DFT results

Calculations on Co(acac)3/Co(0001) (acac: acetylacetonate) with r2SCAN+rVV10//rev-vdW-DF2 (remark: the same calculation in rev-vdW-DF2 missed its lab check on binding energies; its magnetic state may differ from rev-vdW-DF2's) yield an adsorption free energy in the harmonic approximation at 200 °C and 10 Pa of -1.84 eV, an adsorption free energy in the harmonic approximation at 300 °C and 10 Pa of -1.47 eV and an adsorption free energy in the harmonic approximation at 400 °C and 10 Pa of -1.12 eV.

With r2SCAN+rVV10//rev-vdW-DF2, we obtain for surface-bound AlH2(CH2CHCH2) on aluminum-terminated Ni2Al3(10-11) (remark: the same calculation in rev-vdW-DF2 missed its lab check on binding energies) an adsorption free energy in the harmonic approximation at 200 °C and 10 Pa of -1.44 eV, an adsorption free energy in the harmonic approximation at 300 °C and 10 Pa of -1.14 eV and an adsorption free energy in the harmonic approximation at 400 °C and 10 Pa of -0.83 eV.

Calculations on HN(CH3)2 on Pt(111) with optB88-vdW//rev-vdW-DF2 (remark: the same calculation in rev-vdW-DF2 missed its lab check on binding energies) yield an adsorption free energy in the harmonic approximation at 200 °C and 10 Pa of -0.21 eV, an adsorption free energy in the harmonic approximation at 300 °C and 10 Pa of 0.05 eV and an adsorption free energy in the harmonic approximation at 400 °C and 10 Pa of 0.31 eV.

Calculations on atomic Cl adsorbed on Al/Cu-terminated η2-CuAl(001) (axes b < c < a) with r2SCAN+rVV10//rev-vdW-DF2 (remark: the same calculation in rev-vdW-DF2 missed its lab check on binding energies) yield an adsorption free energy in the harmonic approximation at 200 °C and 10 Pa of -3.16 eV, an adsorption free energy in the harmonic approximation at 300 °C and 10 Pa of -2.96 eV and an adsorption free energy in the harmonic approximation at 400 °C and 10 Pa of -2.76 eV.

Calculations on Hacac adsorbed on Ni/Si-terminated NiSi(010) (axes b < a < c) (Hacac: acetylacetone (enol)) with r2SCAN+rVV10//rev-vdW-DF2 (remark: the same calculation in rev-vdW-DF2 missed its lab check on binding energies) yield an adsorption free energy in the harmonic approximation at 200 °C and 10 Pa of -1.25 eV, an adsorption free energy in the harmonic approximation at 300 °C and 10 Pa of -0.92 eV and an adsorption free energy in the harmonic approximation at 400 °C and 10 Pa of -0.61 eV.

Calculations on Al(CH3CH(CH2)CH3)3/RuAl(100) (Al-terminated) with optB88-vdW//rev-vdW-DF2 (remark: the same calculation in rev-vdW-DF2 missed its lab check on binding energies) yield an adsorption free energy in the harmonic approximation at 200 °C and 10 Pa of -0.27 eV, an adsorption free energy in the harmonic approximation at 300 °C and 10 Pa of 0.04 eV and an adsorption free energy in the harmonic approximation at 400 °C and 10 Pa of 0.35 eV.

Calculations on Al-terminated NiAl(100) with adsorbed CpH with RPBE//rev-vdW-DF2 (remark: the same calculation in rev-vdW-DF2 missed its lab check on binding energies) yield an adsorption free energy in the harmonic approximation at 200 °C and 10 Pa of -0.20 eV, an adsorption free energy in the harmonic approximation at 300 °C and 10 Pa of 0.09 eV and an adsorption free energy in the harmonic approximation at 400 °C and 10 Pa of 0.39 eV.

With RPBE//rev-vdW-DF2, we obtain for Al(CH3)F2 adsorbate on D0₂₃-type ZrAl3(110), Al termination (remark: the same calculation in rev-vdW-DF2 missed its lab check on binding energies) an adsorption free energy in the harmonic approximation at 200 °C and 10 Pa of -0.02 eV, an adsorption free energy in the harmonic approximation at 300 °C and 10 Pa of 0.25 eV and an adsorption free energy in the harmonic approximation at 400 °C and 10 Pa of 0.51 eV.

Calculations on CH3OH adsorbed on HfN(100) exposing both Hf and N atoms with r2SCAN+rVV10//rev-vdW-DF2 (remark: the same calculation in rev-vdW-DF2 missed its lab check on binding energies) yield an adsorption free energy in the harmonic approximation at 200 °C and 10 Pa of 0.15 eV, an adsorption free energy in the harmonic approximation at 300 °C and 10 Pa of 0.39 eV and an adsorption free energy in the harmonic approximation at 400 °C and 10 Pa of 0.62 eV.

With rev-vdW-DF2, we obtain for adsorbed SiH3OCH3 on ZrSi2(021) (axes c < a < b) with Si termination (remark: this method missed its lab check on binding energies) an adsorption free energy in the harmonic approximation at 200 °C and 10 Pa of 0.49 eV, an adsorption free energy in the harmonic approximation at 300 °C and 10 Pa of 0.78 eV and an adsorption free energy in the harmonic approximation at 400 °C and 10 Pa of 1.07 eV.

Calculations on Si2Cl6* on tetragonal MoSi2(110) (Mo/Si termination) with optB88-vdW//rev-vdW-DF2 (remark: the same calculation in rev-vdW-DF2 missed its lab check on binding energies) yield an adsorption free energy in the harmonic approximation at 200 °C and 10 Pa of -0.75 eV, an adsorption free energy in the harmonic approximation at 300 °C and 10 Pa of -0.48 eV and an adsorption free energy in the harmonic approximation at 400 °C and 10 Pa of -0.21 eV.

Calculations on CH3CHO on Ir(100) with r2SCAN+rVV10//rev-vdW-DF2 (remark: the same calculation in rev-vdW-DF2 missed its lab check on binding energies; some starts fell apart, so it may be short-lived) yield an adsorption free energy in the harmonic approximation at 200 °C and 10 Pa of -0.08 eV, an adsorption free energy in the harmonic approximation at 300 °C and 10 Pa of 0.19 eV and an adsorption free energy in the harmonic approximation at 400 °C and 10 Pa of 0.46 eV.

Calculations on Al(N(CH3)2)2(Me-amd)(ads) on Al3Sc(111) (Al/Sc termination) (Me-amd: N,N'-dimethylacetamidinate) with r2SCAN+rVV10//rev-vdW-DF2 (remark: the same calculation in rev-vdW-DF2 missed its lab check on binding energies) yield an adsorption free energy in the harmonic approximation at 200 °C and 10 Pa of -0.23 eV and an adsorption free energy in the harmonic approximation at 300 °C and 10 Pa of 0.11 eV.

Calculations on the SiI3N(CH3)2 adsorbate on the Si termination of HfSi(210) (axis convention b < c < a) with r2SCAN+rVV10//rev-vdW-DF2 (remark: the same calculation in rev-vdW-DF2 missed its lab check on binding energies; an adsorbate has partly split; some starts fell apart, so it may be short-lived) yield an adsorption free energy in the harmonic approximation at 200 °C and 10 Pa of -1.09 eV, an adsorption free energy in the harmonic approximation at 300 °C and 10 Pa of -0.81 eV and an adsorption free energy in the harmonic approximation at 400 °C and 10 Pa of -0.54 eV.

With optB88-vdW//rev-vdW-DF2, we obtain for AlH2(dmap) adsorbed on Al/Cu-terminated θ-CuAl2(101) (dmap: 1-dimethylamino-2-propoxide) (remark: the same calculation in rev-vdW-DF2 missed its lab check on binding energies; a bond is so stretched that an adsorbate may be little more than its pieces) an adsorption free energy in the harmonic approximation at 200 °C and 10 Pa of -0.34 eV, an adsorption free energy in the harmonic approximation at 300 °C and 10 Pa of -0.06 eV and an adsorption free energy in the harmonic approximation at 400 °C and 10 Pa of 0.22 eV.

With r2SCAN+rVV10//rev-vdW-DF2, we obtain for SiBr3N(CH3)2 adsorbed on Si/Ti-terminated C54-TiSi2(131) (axes a < b < c) (remark: the same calculation in rev-vdW-DF2 missed its lab check on binding energies; some starts fell apart, so it may be short-lived) an adsorption free energy in the harmonic approximation at 200 °C and 10 Pa of 0.01 eV, an adsorption free energy in the harmonic approximation at 300 °C and 10 Pa of 0.29 eV and an adsorption free energy in the harmonic approximation at 400 °C and 10 Pa of 0.57 eV.

With rev-vdW-DF2, we obtain for Co(CO)3(NO) adsorbed on CoSi2(110) exposing both Co and Si atoms (remark: this method missed its lab check on binding energies; a bond is so stretched that an adsorbate may be little more than its pieces; a ligand is bound by another atom than usual) an adsorption free energy in the harmonic approximation at 200 °C and 10 Pa of -0.93 eV, an adsorption free energy in the harmonic approximation at 300 °C and 10 Pa of -0.62 eV and an adsorption free energy in the harmonic approximation at 400 °C and 10 Pa of -0.32 eV.

Calculations on SiCl4 adsorbed on Rh(100) with rev-vdW-DF2 (remark: this method missed its lab check on binding energies) yield an adsorption free energy in the harmonic approximation at 200 °C and 10 Pa of 0.55 eV, an adsorption free energy in the harmonic approximation at 300 °C and 10 Pa of 0.78 eV and an adsorption free energy in the harmonic approximation at 400 °C and 10 Pa of 1.01 eV.

With optB88-vdW//rev-vdW-DF2, we obtain for cyclo[CH(SiCl3)CHCHCHCH] adsorbate on the Si-terminated (110) surface of Mo5Si3 (remark: the same calculation in rev-vdW-DF2 missed its lab check on binding energies) an adsorption free energy in the harmonic approximation at 200 °C and 10 Pa of -0.15 eV, an adsorption free energy in the harmonic approximation at 300 °C and 10 Pa of 0.16 eV and an adsorption free energy in the harmonic approximation at 400 °C and 10 Pa of 0.47 eV.

With optB88-vdW//rev-vdW-DF2, we obtain for SiCl3F adsorbed on Si/Ti-terminated Ti5Si3(0001) (remark: the same calculation in rev-vdW-DF2 missed its lab check on binding energies; the program warned about an electronic state) an adsorption free energy in the harmonic approximation at 200 °C and 10 Pa of -1.11 eV, an adsorption free energy in the harmonic approximation at 300 °C and 10 Pa of -0.85 eV and an adsorption free energy in the harmonic approximation at 400 °C and 10 Pa of -0.61 eV.

Calculations on CH3NC(CH3)NCH2 on Cu(111) with rev-vdW-DF2 (remark: this method missed its lab check on binding energies) yield an adsorption free energy in the harmonic approximation at 200 °C and 10 Pa of -0.12 eV, an adsorption free energy in the harmonic approximation at 300 °C and 10 Pa of 0.17 eV and an adsorption free energy in the harmonic approximation at 400 °C and 10 Pa of 0.46 eV.

With r2SCAN+rVV10//rev-vdW-DF2, we obtain for BH2I on Mo(111) (remark: the same calculation in rev-vdW-DF2 missed its lab check on binding energies; some starts fell apart, so it may be short-lived) an adsorption free energy in the harmonic approximation at 200 °C and 10 Pa of 0.42 eV, an adsorption free energy in the harmonic approximation at 300 °C and 10 Pa of 0.64 eV and an adsorption free energy in the harmonic approximation at 400 °C and 10 Pa of 0.86 eV.